Relaxed structures from a DFT study of these cases:
- a 2-atom Ti cluster on α-cristobalite SiO2(101) with 2.4 OSiMe3 and 2.4 OH per nm²
- a single Ti adatom on α-cristobalite SiO2(101) with 2.4 OSiMe3 and 2.4 OH per nm²
- a 3-atom Ti cluster on α-cristobalite SiO2(101) with 2.4 OSiMe3 and 2.4 OH per nm²
- a 4-atom Ti cluster on α-cristobalite SiO2(101) with 2.4 OSiMe3 and 2.4 OH per nm²
- a 5-atom Ti cluster on α-cristobalite SiO2(101) with 2.4 OSiMe3 and 2.4 OH per nm²
- a 6-atom Ti cluster on α-cristobalite SiO2(101) with 2.4 OSiMe3 and 2.4 OH per nm²

They can include metastable forms and reference structures, such as a clean host or a free molecule. Learned potentials proposed many of the starting structures, and made any amorphous part.

A slab (C12H48O64Si36Ti4, net moment 2 μB), relaxed in r2SCAN+rVV10 with the first 40 atoms held:
164
Lattice="12.8567 0 0 -2.0524 12.6918 0 0 0 30.6" pbc="T T F"
H 7.08 2.814 2
H 3.353 5.987 2
H -0.375 9.16 2
H 8.755 12.333 2
H 1.73 0.184 2.474
H 10.859 3.357 2.474
H 7.132 6.53 2.474
H 3.405 9.703 2.474
O 5.86 1.102 3.332
O 2.133 4.275 3.332
O 11.262 7.448 3.332
O 7.535 10.621 3.332
Si 6.589 2.542 3.355
Si 2.862 5.715 3.355
Si -0.866 8.888 3.355
Si 8.264 12.061 3.355
Si 2.254 0.294 3.843
O 9.266 0.518 3.774
Si 11.383 3.467 3.843
O 5.539 3.691 3.774
Si 7.656 6.64 3.843
O 1.812 6.864 3.774
Si 3.929 9.813 3.843
O 10.942 10.037 3.774
O 0 2.816 3.898
O 9.129 5.989 3.898
O 5.402 9.162 3.898
O 1.675 12.335 3.898
Si 5.232 0.017 4.345
O 2.383 1.84 4.29
Si 1.505 3.19 4.345
O 11.512 5.013 4.29
Si 10.634 6.363 4.345
O 7.785 8.186 4.29
Si 6.907 9.536 4.345
O 4.058 11.358 4.29
O 7.806 2.577 4.414
O 4.078 5.75 4.414
O 0.351 8.923 4.414
O 9.48 12.096 4.414
Si 9.107 1.725 4.832
Si 5.377 4.892 4.849
Si 1.648 8.069 4.839
O 10.411 2.674 4.866
O 6.681 5.846 4.866
O 2.957 9.015 4.866
Si 10.777 11.234 4.855
O -0.774 12.189 4.866
O 5.268 0.632 5.837
O 1.534 3.795 5.849
O 10.683 6.998 5.828
O 6.922 10.146 5.853
O 8.899 1.126 6.308
O 5.183 4.304 6.34
O 1.421 7.486 6.322
O 10.573 10.638 6.342
O 9.531 5.109 7.21
O 2.025 11.452 7.241
Si 4.77 0.22 7.314
O 0.415 1.921 7.297
Si 1.076 3.394 7.347
Si 10.2 6.58 7.309
O 5.8 8.264 7.272
Si 6.46 9.738 7.348
O 3.585 6.926 7.719
O 11.06 0.575 7.759
Si 9.574 1.193 7.766
O 3.68 1.29 7.831
O 7.334 3.776 7.81
Si 5.827 4.351 7.822
Si 2.099 7.55 7.782
O 9.098 7.634 7.833
O -0.153 10.068 7.818
Si -1.648 10.68 7.832
O -0.021 4.451 7.889
O 5.357 10.773 7.93
O 6.018 0.253 8.333
Si 12.544 0.898 8.325
O 9.676 2.711 8.319
Si 8.848 4.098 8.278
O 11.45 6.615 8.328
Si 5.057 7.252 8.295
O 2.204 9.064 8.348
Si 1.345 10.437 8.31
O 2.332 3.457 8.362
O 5.891 5.87 8.389
O 7.702 9.774 8.378
O -1.539 12.203 8.369
O 8.639 0.31 8.725
Si 3.578 2.546 8.845
O 4.925 3.442 8.8
Si -0.135 5.756 8.834
O 1.2 6.663 8.776
O 10.284 9.799 8.819
Si 5.247 12.107 8.844
Si 8.957 8.874 8.868
O 12.544 1.474 9.836
O 8.947 4.712 9.775
O 5.016 7.856 9.802
O 1.394 11.051 9.809
H 4.592 8.709 9.939
H 8.422 5.49 9.987
H 1 11.913 9.973
H 12.011 2.238 10.076
O 3.35 1.982 10.333
O 8.725 8.291 10.341
O -0.317 5.329 10.376
O 5.102 11.764 10.413
H 7.733 2.247 10.507
H -0.16 8.427 10.611
H 7.884 12.308 10.741
H 10.999 8.044 10.908
H 6.083 1.831 10.97
H 6.595 6.115 10.998
H 6.417 9.868 11.113
C 7.125 1.8 11.296
H 3.777 4.914 11.267
C -0.858 7.993 11.334
H 0.901 3.439 11.552
C 9.56 0.021 11.684
Si 7.675 0.058 11.661
H 9.995 1.04 11.728
H 5.214 4.002 11.726
Si -0.302 6.274 11.744
H 2.089 6.832 11.745
Si 7.963 8.049 11.8
Si 3.218 2.568 11.885
C 7.231 6.336 11.859
C 4.163 4.17 11.97
H 7.97 5.541 11.982
C 6.648 9.337 12.036
H 7.234 2.431 12.182
H -0.833 8.63 12.222
H 0.889 1.843 12.341
C 1.414 2.819 12.288
H 5.72 8.903 12.411
H 7.978 12.05 12.44
H 10.425 5.182 12.488
C 1.398 6.407 12.478
H 6.58 6.288 12.737
H 3.516 0.308 12.828
H 1.81 5.462 12.823
H 6.999 10.066 12.768
H 11.968 4.3 12.914
C 11.438 5.294 12.897
H 4.992 1.27 13.018
H 4.118 4.607 12.971
C 3.904 1.305 13.052
H 3.847 11.885 13.145
H 9.981 7.49 13.171
C 9.189 8.236 13.183
H 9.649 9.229 13.17
H 1.353 3.351 13.253
H 1.367 7.091 13.332
C 4.907 12.119 13.255
H 5.41 11.22 13.607
Ti 10.509 0.911 13.885
H 11.412 5.74 13.903
H 7.047 0.189 14.036
H 3.611 1.537 14.079
H 8.654 8.144 14.133
Ti 10.449 12.404 14.334
Ti -0.177 2.001 14.415
Ti 10.863 3.479 14.424

A slab (C12H48O64Si36Ti4, net moment 4 μB), relaxed in r2SCAN+rVV10 with the first 40 atoms held:
164
Lattice="12.8567 0 0 -2.0524 12.6918 0 0 0 30.6" pbc="T T F"
H 7.08 2.814 2
H 3.353 5.987 2
H -0.375 9.16 2
H 8.755 12.333 2
H 1.73 0.184 2.474
H 10.859 3.357 2.474
H 7.132 6.53 2.474
H 3.405 9.703 2.474
O 5.86 1.102 3.332
O 2.133 4.275 3.332
O 11.262 7.448 3.332
O 7.535 10.621 3.332
Si 6.589 2.542 3.355
Si 2.862 5.715 3.355
Si -0.866 8.888 3.355
Si 8.264 12.061 3.355
Si 2.254 0.294 3.843
O 9.266 0.518 3.774
Si 11.383 3.467 3.843
O 5.539 3.691 3.774
Si 7.656 6.64 3.843
O 1.812 6.864 3.774
Si 3.929 9.813 3.843
O 10.942 10.037 3.774
O 0 2.816 3.898
O 9.129 5.989 3.898
O 5.402 9.162 3.898
O 1.675 12.335 3.898
Si 5.232 0.017 4.345
O 2.383 1.84 4.29
Si 1.505 3.19 4.345
O 11.512 5.013 4.29
Si 10.634 6.363 4.345
O 7.785 8.186 4.29
Si 6.907 9.536 4.345
O 4.058 11.358 4.29
O 7.806 2.577 4.414
O 4.078 5.75 4.414
O 0.351 8.923 4.414
O 9.48 12.096 4.414
Si 9.104 1.718 4.837
Si 5.378 4.894 4.843
Si 1.648 8.068 4.84
Si 10.776 11.229 4.848
O 10.404 2.677 4.865
O 6.68 5.851 4.865
O 2.957 9.016 4.866
O -0.776 12.183 4.866
O 5.239 0.619 5.844
O 1.584 3.862 5.816
O 10.652 7.006 5.842
O 6.938 10.19 5.828
O 8.904 1.079 6.298
O 5.213 4.298 6.333
O 1.418 7.491 6.327
O 10.598 10.552 6.315
O 0.432 1.992 7.145
O 5.864 8.302 7.248
Si 1.114 3.438 7.306
O 9.551 5.191 7.322
Si 6.487 9.788 7.321
Si 4.819 0.246 7.36
Si 10.272 6.632 7.368
O 2.095 11.47 7.377
O 11.14 0.549 7.642
O 3.641 6.941 7.629
Si 9.66 1.169 7.724
O 7.384 3.791 7.808
Si 5.88 4.371 7.801
Si 2.152 7.555 7.761
O -0.102 10.037 7.831
Si -1.55 10.742 7.755
O 3.748 1.313 7.91
O 0.038 4.502 7.867
O 5.399 10.815 7.921
O 9.248 7.726 8.01
O -1.377 12.288 8.098
Si 12.623 0.948 8.198
O 9.76 2.71 8.187
Si 5.097 7.272 8.234
O 6.136 0.343 8.292
O 2.368 3.474 8.327
Si 8.906 4.065 8.292
O 5.951 5.905 8.339
O 11.567 6.666 8.324
O 2.276 9.063 8.331
O 7.76 9.851 8.315
Si 1.383 10.421 8.39
O 8.759 0.31 8.752
O 4.97 3.496 8.796
O 1.304 6.665 8.795
Si 5.33 12.162 8.824
Si 3.618 2.604 8.865
Si -0.044 5.77 8.852
Si 9.014 9.046 8.897
O 10.343 10.017 8.894
O -0.229 1.532 9.666
O 5.017 7.89 9.737
O 9.003 4.532 9.84
H 4.509 8.701 9.844
O 1.375 10.966 9.905
H 8.324 5.128 10.167
H 0.572 11.332 10.348
O 3.408 2.167 10.401
O -0.231 5.346 10.391
O 5.112 11.779 10.374
H 6.916 6.266 10.501
O 8.806 8.779 10.489
H 7.814 2.095 10.604
H -0.314 8.39 10.624
H 10.867 7.807 10.69
H 6.055 2.001 10.778
H 3.218 5.269 10.78
H 4.828 4.685 11.2
Ti 10.496 10.671 11.185
C 7.004 1.803 11.278
C -1.068 7.909 11.256
H 6.217 9.983 11.255
Ti 0.035 0.674 11.365
H 0.692 3.069 11.399
C 3.792 4.735 11.542
C 7.294 6.457 11.507
Si 7.213 0.016 11.75
Si 3.166 3.003 11.813
H 8.056 5.735 11.802
Si -0.45 6.224 11.779
Si 7.879 8.201 11.781
H 7.551 12.14 11.766
H 1.879 6.998 12.044
H -1.24 8.555 12.132
C 6.407 9.293 12.075
H 7.079 2.452 12.154
C 1.357 2.876 12.247
H 6.442 6.297 12.173
H 5.515 8.675 12.2
H 10.243 5.162 12.295
H 2.889 12.023 12.371
H 3.767 5.328 12.458
C 6.87 12.558 12.544
H 11.652 1.234 12.602
H 1.197 1.877 12.719
C 1.133 6.547 12.702
H 9.286 0.858 12.831
C 11.208 5.239 12.801
H 11.583 4.218 12.911
C 3.864 11.992 12.865
H 1.071 3.564 13.044
H 6.539 9.872 12.989
Ti -1.032 11.543 13.022
Ti 9.359 12.132 13.021
H 4.101 10.943 13.061
C 4.054 2.203 13.235
H 5.139 2.24 13.163
H 1.572 5.666 13.165
H 9.732 7.418 13.233
H 3.751 1.157 13.325
C 8.955 8.179 13.291
H 6.83 11.906 13.423
H 0.916 7.269 13.495
H 9.448 9.145 13.476
H 11.055 5.653 13.8
H 3.79 12.511 13.821
H 3.757 2.709 14.158
H 8.325 7.947 14.156

A slab (C12H48O64Si36Ti4, net moment 4 μB), relaxed in r2SCAN+rVV10 with the first 40 atoms held:
164
Lattice="12.8567 0 0 -2.0524 12.6918 0 0 0 30.6" pbc="T T F"
H 7.08 2.814 2
H 3.353 5.987 2
H -0.375 9.16 2
H 8.755 12.333 2
H 1.73 0.184 2.474
H 10.859 3.357 2.474
H 7.132 6.53 2.474
H 3.405 9.703 2.474
O 5.86 1.102 3.332
O 2.133 4.275 3.332
O 11.262 7.448 3.332
O 7.535 10.621 3.332
Si 6.589 2.542 3.355
Si 2.862 5.715 3.355
Si -0.866 8.888 3.355
Si 8.264 12.061 3.355
Si 2.254 0.294 3.843
O 9.266 0.518 3.774
Si 11.383 3.467 3.843
O 5.539 3.691 3.774
Si 7.656 6.64 3.843
O 1.812 6.864 3.774
Si 3.929 9.813 3.843
O 10.942 10.037 3.774
O 0 2.816 3.898
O 9.129 5.989 3.898
O 5.402 9.162 3.898
O 1.675 12.335 3.898
Si 5.232 0.017 4.345
O 2.383 1.84 4.29
Si 1.505 3.19 4.345
O 11.512 5.013 4.29
Si 10.634 6.363 4.345
O 7.785 8.186 4.29
Si 6.907 9.536 4.345
O 4.058 11.358 4.29
O 7.806 2.577 4.414
O 4.078 5.75 4.414
O 0.351 8.923 4.414
O 9.48 12.096 4.414
Si 9.103 1.722 4.831
Si 5.377 4.892 4.848
Si 1.647 8.067 4.841
O 10.41 2.671 4.867
O 6.681 5.848 4.865
O 2.957 9.013 4.865
Si 10.779 11.232 4.855
O -0.777 12.191 4.867
O 5.247 0.61 5.847
O 1.58 3.855 5.819
O 10.649 7.002 5.837
O 6.93 10.167 5.839
O 8.882 1.105 6.3
O 5.209 4.288 6.334
O 1.407 7.474 6.317
O 10.598 10.629 6.351
O 0.446 1.932 7.101
O 9.53 5.114 7.227
O 5.813 8.274 7.241
Si 1.11 3.403 7.292
Si 10.22 6.572 7.334
Si 6.464 9.749 7.328
O 2.131 11.416 7.347
Si 4.816 0.207 7.356
O 11.093 0.587 7.668
Si 9.591 1.178 7.741
O 3.599 6.901 7.656
Si 5.842 4.352 7.82
Si 2.109 7.518 7.768
O -0.095 10.066 7.814
Si -1.571 10.691 7.818
O 3.723 1.269 7.886
O 7.349 3.771 7.853
O -0.018 4.409 7.857
O 5.383 10.788 7.924
O 9.147 7.62 7.953
Si 12.587 0.927 8.131
Si 5.057 7.252 8.248
O 6.118 0.314 8.308
O 9.719 2.699 8.264
O 2.334 3.415 8.333
Si 8.876 4.077 8.286
O 11.5 6.589 8.311
O 7.734 9.785 8.327
O -1.476 12.251 8.284
O 5.911 5.884 8.353
O 2.227 9.014 8.357
Si 1.394 10.417 8.405
O 8.727 0.285 8.749
O 4.926 3.462 8.796
Si -0.104 5.702 8.826
O 1.24 6.595 8.759
O 10.341 9.827 8.842
Si 5.302 12.12 8.845
Si 3.594 2.543 8.868
Si 8.97 8.928 8.882
O -0.122 1.567 9.641
O 4.995 7.872 9.747
O 9.041 4.641 9.792
H 4.492 8.683 9.877
O 1.377 11.057 9.866
H 12.107 2.197 10.014
H 8.375 5.239 10.145
O 3.351 2.072 10.384
O -0.295 5.234 10.351
O 8.788 8.575 10.449
O 5.125 11.743 10.395
H 0.528 11.015 10.481
H 7.748 2.136 10.589
H 6.808 6.144 10.581
H -0.433 8.286 10.557
H 10.786 7.609 10.823
H 6.026 1.863 10.885
H 3.665 5.122 10.989
Ti -1.314 12.657 10.973
Ti 10.753 10.207 11.196
H 9.858 0.129 11.342
C 7.024 1.76 11.317
C -1.094 7.778 11.273
H 6.31 9.93 11.285
H 0.873 3.52 11.473
H 5.148 4.287 11.456
C 7.231 6.345 11.568
C 4.108 4.459 11.738
H 1.967 6.942 11.67
Si -0.356 6.136 11.755
Si 7.892 8.073 11.795
Si 5.361 12.682 11.753
Si 3.221 2.825 11.873
H 7.955 5.58 11.858
C 6.465 9.221 12.096
H 7.086 2.408 12.196
H -1.161 8.406 12.189
H 5.543 8.648 12.216
C 7.182 12.63 12.232
C 1.417 2.983 12.251
H 6.391 6.239 12.26
H 0.941 1.991 12.399
C 1.325 6.511 12.443
H 10.419 5.053 12.486
H 7.444 11.646 12.641
Ti 9.812 12.102 12.56
H 4.102 4.991 12.693
H 3.258 11.872 12.71
C 11.416 5.176 12.916
H 1.834 5.651 12.871
H 9.443 0.71 12.982
H 6.63 9.78 13.018
Ti -0.724 11.264 13.024
H 3.615 0.755 13.13
H 11.825 4.176 13.077
C 4.288 11.944 13.068
C 3.988 1.782 13.199
H 5.075 1.761 13.169
H 1.271 3.504 13.201
H 9.748 7.241 13.225
H 1.21 7.267 13.226
C 9.011 8.043 13.269
H 4.624 10.935 13.308
H 9.545 8.996 13.419
H 11.32 5.662 13.889
H 4.286 12.529 13.99
H 3.682 2.172 14.174
H 8.389 7.871 14.154

A slab (C12H48O64Si36Ti4, net moment 2 μB), relaxed in r2SCAN+rVV10 with the first 40 atoms held:
164
Lattice="12.8567 0 0 -2.0524 12.6918 0 0 0 30.6" pbc="T T F"
H 7.08 2.814 2
H 3.353 5.987 2
H -0.375 9.16 2
H 8.755 12.333 2
H 1.73 0.184 2.474
H 10.859 3.357 2.474
H 7.132 6.53 2.474
H 3.405 9.703 2.474
O 5.86 1.102 3.332
O 2.133 4.275 3.332
O 11.262 7.448 3.332
O 7.535 10.621 3.332
Si 6.589 2.542 3.355
Si 2.862 5.715 3.355
Si -0.866 8.888 3.355
Si 8.264 12.061 3.355
Si 2.254 0.294 3.843
O 9.266 0.518 3.774
Si 11.383 3.467 3.843
O 5.539 3.691 3.774
Si 7.656 6.64 3.843
O 1.812 6.864 3.774
Si 3.929 9.813 3.843
O 10.942 10.037 3.774
O 0 2.816 3.898
O 9.129 5.989 3.898
O 5.402 9.162 3.898
O 1.675 12.335 3.898
Si 5.232 0.017 4.345
O 2.383 1.84 4.29
Si 1.505 3.19 4.345
O 11.512 5.013 4.29
Si 10.634 6.363 4.345
O 7.785 8.186 4.29
Si 6.907 9.536 4.345
O 4.058 11.358 4.29
O 7.806 2.577 4.414
O 4.078 5.75 4.414
O 0.351 8.923 4.414
O 9.48 12.096 4.414
Si 9.106 1.729 4.818
Si 1.649 8.067 4.836
O 10.409 2.678 4.866
Si 5.376 4.89 4.853
O 6.681 5.844 4.864
O 2.954 9.02 4.865
Si 10.776 11.234 4.852
O -0.776 12.191 4.865
O 5.288 0.637 5.847
O 1.495 3.823 5.834
O 10.696 6.954 5.85
O 6.927 10.157 5.851
O 8.889 1.116 6.282
O 5.204 4.294 6.348
O 1.457 7.454 6.312
O 10.582 10.607 6.327
O 9.851 4.947 7.326
O 6.058 8.146 7.258
O 2.25 11.395 7.273
Si 4.978 0.165 7.366
O 0.743 1.845 7.405
Si 1.297 3.355 7.366
Si 10.397 6.473 7.362
Si 6.633 9.649 7.36
O 11.245 0.695 7.465
O 3.758 6.952 7.535
O 7.478 3.843 7.618
O -0.025 10.101 7.634
Si 9.704 1.101 7.66
Si 2.259 7.512 7.71
Si 5.942 4.309 7.787
Si -1.55 10.624 7.775
O 9.27 7.429 8.002
O 3.922 1.152 8.08
O 2.706 3.487 8.126
O 0.242 4.318 8.139
O 5.517 10.56 8.113
Si 5.189 7.202 8.245
Si 1.447 10.38 8.244
O 6.334 0.159 8.252
Si 12.641 0.876 8.299
Si 8.939 4.018 8.283
O 11.737 6.573 8.26
O 2.311 9.015 8.291
O 7.969 9.7 8.256
O 9.585 2.539 8.413
O 5.961 5.797 8.429
O -1.526 12.122 8.375
O 8.983 0.026 8.605
O 5.202 3.318 8.822
O 1.481 6.576 8.757
O 10.516 9.638 8.78
Si 3.775 2.547 8.89
Si 0.112 5.75 8.892
Si 9.145 8.786 8.887
Si 5.505 11.997 8.873
O 5.053 7.824 9.734
O 12.363 1.453 9.751
O 8.79 4.712 9.772
H 8.094 5.379 9.848
H 4.699 8.714 9.825
O 1.388 10.911 9.771
H 11.092 3.675 9.942
H 0.732 11.564 10.029
H 7.768 2.085 10.215
O 3.248 2.314 10.381
O 8.832 8.364 10.393
O -0.091 5.485 10.481
O 5.418 11.871 10.475
H 8.441 12.005 10.482
H 0.485 8.508 10.584
Ti -0.141 3.189 10.781
Ti 10.583 1.982 10.854
H -1.235 8.281 10.924
H 2.769 12.359 10.922
H -0.615 12.633 10.938
C 8.066 1.886 11.249
C -0.231 8.183 11.343
H 6.464 9.905 11.294
H 2.567 6.601 11.441
Ti 10.58 4.722 11.454
C 8.092 12.266 11.486
Si 8.331 0.066 11.621
H 8.855 2.658 11.594
H 7.071 6.101 11.646
H 5.675 0.975 11.735
C 4.783 0.35 11.768
Si 3.281 1.428 11.799
C 1.726 0.407 11.886
H 7.245 2.25 11.873
Si 0.15 6.448 11.919
Si 8.233 8.263 11.937
H 10.868 0.28 11.991
H 5.789 8.489 12.089
C 6.626 9.188 12.098
H 8.231 11.378 12.106
H 0.853 0.998 12.203
H -0.153 8.889 12.174
C 1.963 6.31 12.306
C 7.827 6.492 12.336
H 8.653 5.763 12.407
H 0.432 3.487 12.5
H 2.235 5.294 12.59
H -0.199 12.306 12.63
H 2.783 12.439 12.678
H 9.83 9.961 12.784
Ti 11.435 3.32 12.985
H 6.598 9.732 13.044
H 4.237 3.304 13.091
C 11.798 5.718 13.081
H 2.22 6.976 13.134
H 10.424 8.337 13.098
C 9.526 8.954 13.081
C 3.402 2.61 13.223
H 2.48 3.183 13.335
H 7.363 6.478 13.328
H 5.063 11.441 13.331
C 5.672 12.346 13.334
H 11.157 6.449 13.585
H 7.123 0.464 13.748
H -0.493 5.201 13.883
H 6.52 12.188 14.004
H 9.141 9.009 14.103
H 3.568 2.059 14.152

A slab (C12H48O64Si36Ti4, net moment 2 μB), relaxed in r2SCAN+rVV10 with the first 40 atoms held:
164
Lattice="12.8567 0 0 -2.0524 12.6918 0 0 0 30.6" pbc="T T F"
H 7.08 2.814 2
H 3.353 5.987 2
H -0.375 9.16 2
H 8.755 12.333 2
H 1.73 0.184 2.474
H 10.859 3.357 2.474
H 7.132 6.53 2.474
H 3.405 9.703 2.474
O 5.86 1.102 3.332
O 2.133 4.275 3.332
O 11.262 7.448 3.332
O 7.535 10.621 3.332
Si 6.589 2.542 3.355
Si 2.862 5.715 3.355
Si -0.866 8.888 3.355
Si 8.264 12.061 3.355
Si 2.254 0.294 3.843
O 9.266 0.518 3.774
Si 11.383 3.467 3.843
O 5.539 3.691 3.774
Si 7.656 6.64 3.843
O 1.812 6.864 3.774
Si 3.929 9.813 3.843
O 10.942 10.037 3.774
O 0 2.816 3.898
O 9.129 5.989 3.898
O 5.402 9.162 3.898
O 1.675 12.335 3.898
Si 5.232 0.017 4.345
O 2.383 1.84 4.29
Si 1.505 3.19 4.345
O 11.512 5.013 4.29
Si 10.634 6.363 4.345
O 7.785 8.186 4.29
Si 6.907 9.536 4.345
O 4.058 11.358 4.29
O 7.806 2.577 4.414
O 4.078 5.75 4.414
O 0.351 8.923 4.414
O 9.48 12.096 4.414
Si 9.097 1.72 4.824
Si 1.651 8.069 4.844
Si 10.778 11.241 4.847
O 10.411 2.657 4.861
Si 5.394 4.888 4.864
O 6.67 5.872 4.864
O 2.956 9.021 4.867
O -0.772 12.194 4.866
O 5.338 0.66 5.826
O 10.554 7.062 5.801
O 6.955 10.216 5.805
O 1.449 3.741 5.88
O 8.803 1.056 6.261
O 1.486 7.491 6.344
O 10.614 10.633 6.333
O 5.372 4.287 6.38
O 9.646 5.027 7.156
O 5.858 8.335 7.227
Si 4.942 0.3 7.343
Si 10.212 6.526 7.292
Si 6.541 9.796 7.293
O 2.193 11.534 7.304
O 11.137 0.453 7.361
Si 1.097 3.423 7.439
Si 9.684 1.122 7.598
O 0.458 1.958 7.602
O -0.038 10.18 7.743
O 3.667 6.956 7.764
Si 2.172 7.584 7.803
Si -1.564 10.71 7.795
O 3.895 1.4 7.877
Si 6.049 4.378 7.863
O 5.479 10.838 7.9
O 9.073 7.498 8.017
O 9.896 2.632 8.11
O 0.081 4.522 8.06
O 11.593 6.78 8.095
O 7.503 3.753 8.17
O 7.854 9.838 8.228
O 6.221 0.335 8.338
O 2.476 3.562 8.285
O 6.103 5.966 8.309
Si 5.167 7.294 8.253
O 2.285 9.114 8.339
Si 1.446 10.499 8.295
Si 12.393 0.839 8.359
O -1.567 12.192 8.423
Si 9.261 4.21 8.603
O 10.443 9.704 8.75
O 8.85 0.325 8.767
Si 3.698 2.678 8.845
Si -0.133 5.915 8.837
O 1.268 6.74 8.835
Si 9.046 8.928 8.805
Si 5.428 12.145 8.847
O 5.042 3.599 8.891
O 11.791 1.258 9.762
O 5.214 7.87 9.773
O 1.428 11.103 9.809
H 0.966 11.941 9.926
Ti 8.165 6.244 9.982
H 4.801 8.72 9.952
Ti 10.257 2.447 10.244
O 3.397 2.118 10.323
O 8.655 8.494 10.328
O -0.565 5.815 10.412
O 5.246 11.647 10.371
Ti 7.667 3.71 10.546
H 0.222 8.847 10.55
H 7.177 1.619 10.569
H 8.313 11.567 10.681
H 5.438 1.501 10.909
H 11.451 3.547 10.947
Ti 10.114 4.825 10.858
H 11.365 8.664 10.916
H 9.971 11.088 11.016
H 0.928 3.837 11.108
H 2.312 6.836 11.297
C -0.488 8.522 11.315
C 6.424 1.406 11.353
C 8.954 11.075 11.417
H 0.602 2.168 11.501
H 3.967 4.921 11.519
O 9.063 3.183 11.647
H 9.118 6.242 11.551
H 5.973 9.653 11.595
Si -0.124 6.753 11.74
Si 2.981 2.656 11.843
C 1.176 3.044 11.814
Si 8.427 9.332 11.788
Si 4.851 12.353 11.825
H 2.659 11.218 11.936
H 6.549 2.094 12.194
C 1.677 6.617 12.157
H 6.389 8.027 12.157
C 6.643 9.088 12.241
H -0.352 9.189 12.171
H 5.123 3.831 12.265
C 4.066 4.116 12.251
H 8.959 11.692 12.317
H 9.104 0.527 12.543
H 1.936 5.631 12.536
C 3.533 11.291 12.584
H 2.835 0.335 12.707
H 3.929 10.281 12.727
H 0.81 3.347 12.798
H 10.638 6.045 12.931
H 1.913 7.347 12.937
C 3.29 1.27 13.046
H 10.481 8.594 13.033
C 6.3 12.548 12.968
C 11.721 5.991 13.11
H 4.351 1.088 13.212
H 3.834 4.533 13.234
H 12.012 4.945 13.243
C 9.41 8.649 13.207
H 6.465 9.388 13.276
H 6.777 11.613 13.253
H 9.051 7.66 13.493
H 3.218 11.66 13.561
H 7.987 0.338 13.881
H 2.841 1.519 14.011
H -0.973 6.502 14.062
H 9.245 9.326 14.052
